1. amorphous sp²-BN, reaction B-N + H2S → B-SH + H-N of one molecule with one B-N bond, attack at the B of one BN3 unit, 1.42 Å bond taken as typical, leaving N shared by 3 B at 102° and 115° to this bond: r2SCAN+rVV10 (remark: the glass is a bond-switching model) zero-point vibrational energy correction for the pre-reactive complex with respect to the separated molecule and glass 0.10 eV